## hydroxylated alpha-phase Al2O3 (0001) with 15.3 × 10¹⁴ bridging OH groups per cm², Sn atom (bonded to 2 Cl, and to O of the surface) of intact adsorbed SnCl2, surface coverage 0.73 nm⁻²
PBEsol ΔSCF on r2SCAN+rVV10 geometries results
remark: not checked against measurements
Sn 3d5/2 core-level shift with respect to Sn bound to 2 Cl atoms in gaseous SnCl2: -3.37 eV

## hydroxylated monoclinic HfO2(-111), with 2.3 terminal OH and 2.3 bridging OH per nm², Sn atom (in C4H12N2Sn; bonded to 2 N, and to 2 O of the surface) of the adsorbed product of the step O-H* + O-Sn(NMe2)3* → (O)2Sn(NMe2)2* + HNMe2 (earlier: Sn(NMe2)4 binds at O-H and loses NMe2 as HNMe2), coverage 0.76 per nm²
HSE06 ΔSCF on r2SCAN+rVV10 geometries results
remark: not checked against measurements; the product may have lower forms
Sn 3d5/2 core-level shift vs. Sn bonded to 4 N in gas-phase tetrakis(dimethylamido)tin: 0.42 eV